Relaxed structures from a DFT study of the gas-phase ligand exchange TiBr4 + Ga(CH3)3 → Ti(CH3)Br3 + Ga(CH3)2Br

They can include metastable forms and fragments. Learned potentials proposed many of the starting structures.

The products' complex (4 Br, 3 C, 1 Ga, 9 H and 1 Ti atoms, singlet), relaxed in ωB97X-D3(BJ):
18
pbc="F F F"
Ti 0.53 -1.649 -1.489
Br -0.216 -1.508 1.011
Br 1.438 -1.428 -3.647
Br 1.704 0.545 -0.927
Br 0.857 -3.939 -1.199
Ga 0.388 0.892 1.178
C -1.396 -1.425 -2.058
H -1.525 -0.328 -2.094
H -1.555 -1.858 -3.054
H -2.067 -1.869 -1.311
C -1.19 1.911 0.642
H -1.649 1.474 -0.256
H -1.942 1.911 1.447
H -0.923 2.956 0.421
C 1.693 1.055 2.62
H 2.452 0.264 2.536
H 1.201 0.964 3.6
H 2.2 2.032 2.579

An intermediate (4 Br, 3 C, 1 Ga, 9 H and 1 Ti atoms, singlet), relaxed in ωB97X-D3(BJ):
18
pbc="F F F"
Ti -1.043 -1.708 0.183
Br -2.3 -0.899 2.001
Br -0.089 -3.578 1.214
Br -2.642 -2.765 -1.118
Br 0.812 -1.664 -1.565
Ga 0.603 0.442 -0.213
C 1.533 1.933 -1.058
H 1.23 2.885 -0.595
H 2.622 1.83 -0.945
H 1.297 1.981 -2.132
C -1.411 0.522 -0.699
H -2.301 -0.125 -0.775
H -1.738 1.369 -0.076
H -1.238 0.857 -1.734
C 1.06 -0.215 1.601
H 0.841 0.626 2.28
H 2.148 -0.386 1.573
H 0.617 -1.106 2.059
